First-principles data

| Formula | Case | Method | Remark | C IAO charge (ground state) [e] |
|---|---|---|---|---|
| SiO2/4H-SiC(11-20) | C atom (bonded to 4 Si at 1.83 to 1.90 Å; 3.1 Å from the defect's centre; 2.2 Å into the 4H-SiC from the interface) at Si on C's site (charge 0; 3.7 Å into the 4H-SiC from the interface) in a stack | HSE06 | one small model of the interface | -1.07 |